We ran r²SCAN+rVV10 on AgC$_4$NH$_3$I in P$\bar{1}$ and found that its H 1s orbital occupancy per atom is 0.6, its occupied H 1s band center relative to the valence band maximum is -6.51 eV, its I 5p orbital occupancy per atom is 5.5 and its occupied I 5p band center relative to the valence band maximum is -1.78 eV. We ran r2SCAN on AuNi$_8$ in I4/mmm and found that its Ni 3d orbital occupancy per atom is 8.8, its centroid of the occupied Ni 3d PDOS (E$_F$ = 0) is -2.26 eV, its Au 5d orbital occupancy per atom is 9.6 and its centroid of the occupied Au 5d PDOS (E$_F$ = 0) is -5.56 eV. When Cs$_3$K$_2$NpO$_6$ in C2/m is calculated with r2SCAN, the Np 5f orbital occupancy per atom is 3.5, the occupied Np 5f band center relative to the valence band maximum is -1.58 eV, the O 2p orbital occupancy per atom is 4.8 and the occupied O 2p band center relative to the valence band maximum is -1.41 eV. We ran r2SCAN on Am$_4$O$_9$S$_4$Ti$_4$ in Cm and found that its O 2p orbital occupancy per atom is 4.8, its centroid of the occupied O 2p PDOS (E$_F$ = 0) is -4.97 eV, its S 3p orbital occupancy per atom is 4.6 and its centroid of the occupied S 3p PDOS (E$_F$ = 0) is -3.55 eV. When MgCrSi2O6 in P21/c is calculated with r²SCAN+U, the Cr 3d orbital occupancy per atom is 4.4, the occupied Cr 3d band center relative to the valence band maximum is -2.04 eV, the Si 3p orbital occupancy per atom is 0.9, the occupied Si 3p band center relative to the valence band maximum is -7.79 eV, the O 2p orbital occupancy per atom is 5.2 and the occupied O 2p band center relative to the valence band maximum is -6.06 eV. When La6ReO12 in R-3 is calculated with r2SCAN, the O 2p orbital occupancy per atom is 4.8 and the occupied O 2p band center relative to the valence band maximum is -3.58 eV. We ran r²SCAN+U on Sr2FeGaO5 in Cmc21 and found that its O 2p orbital occupancy per atom is 5.2 and its occupied O 2p band center relative to the valence band maximum is -2.05 eV. We ran r²SCAN+rVV10 on O$_4$PSrTl in P2$_1$/m and found that its O 2p orbital occupancy per atom is 5.1 and its occupied O 2p band center relative to the valence band maximum is -2.07 eV. When LiAcSnSe3 in P21/m is calculated with r²SCAN+rVV10, the Ac 6d orbital occupancy per atom is 1.8, the Ac 5f orbital occupancy per atom is 0.4, the occupied Ac 5f band center relative to the valence band maximum is -2.31 eV, the Sn 5s orbital occupancy per atom is 1.9, the occupied Sn 5s band center relative to the valence band maximum is -5.39 eV and the Sn 5p orbital occupancy per atom is 1.7. We ran r2SCAN on Al$_4$AuGe$_2$Y in R$\bar{3}$m and found that its Y 4d orbital occupancy per atom is 2.0, its centroid of the occupied Y 4d PDOS (E$_F$ = 0) is -3.08 eV, its Au 5d orbital occupancy per atom is 9.5, its centroid of the occupied Au 5d PDOS (E$_F$ = 0) is -6.94 eV, its Al 3p orbital occupancy per atom is 2.1 and its centroid of the occupied Al 3p PDOS (E$_F$ = 0) is -4.60 eV. We ran r2SCAN on Ca$_2$MgSn$_8$ in P4/mmm and found that its Sn 5s orbital occupancy per atom is 1.7, its centroid of the occupied Sn 5s PDOS (E$_F$ = 0) is -6.87 eV, its Sn 5p orbital occupancy per atom is 2.8 and its centroid of the occupied Sn 5p PDOS (E$_F$ = 0) is -2.77 eV. When La$_2$PdSi$_3$ in Imm2 is calculated with r2SCAN, the Si 3p orbital occupancy per atom is 2.9 and the centroid of the occupied Si 3p PDOS (E$_F$ = 0) is -3.01 eV.